formula & space group & method & elastic Debye temperature θ$_{D}$ [K] \\
\hline
Mg$_{2}$SrWO$_{6}$ (magnesium strontium tungsten oxide) & C2/m, monoclinic & LDA & 452.3 \\
CuAu3Ag8 & C2/m & EAM (force field) & 222.9 \\
VWP2 & Pmc21 & PBEsol & 529.1 \\
AgIn$_{2}$BiI$_{6}$ (silver indium bismuth iodide) & R3, rhombohedral & PBEsol & 82.92 \\
Zr-Ta-Ru compound ZrTaRu$_{2}$ & P4/mmm, tetragonal & PBEsol & 313.7 \\
monoclinic V6C5 & C2/m & PBEsol & 886.5 \\
MgIn$_{2}$Te$_{4}$ (magnesium indium telluride) & I4/m, tetragonal & PBEsol & 151.5 \\
Sc-Ni-Cu compound Sc$_{3}$NiCu$_{2}$ & Cmmm, orthorhombic & PBEsol & 382.9 \\
La2Pt2Zn & Immm & PBEsol & 199.8 \\
V-Cr-Ru compound VCr$_{3}$Ru$_{4}$ & Im$\bar{3}$m, cubic & PET-OMat-S (machine-learned potential) & 374.5 \\
TaTiWSi6 & Fmm2 & PBEsol & 602.0 \\
In2SnGeTe4 & P2/m & HSE06 & 182.3 \\
Ba2SeH2 & P-3m1 & BEEF-vdW & 225.9 \\
Hf-Mo-In compound Hf$_{2}$MoIn & P4/mmm, tetragonal & HSE06 & 278.6 \\
KLiZnO$_{2}$ (potassium lithium zinc oxide) & P3m1, trigonal & PBEsol & 487.1 \\
BeMgSi2As4 & I-42m & BEEF-vdW & 388.8 \\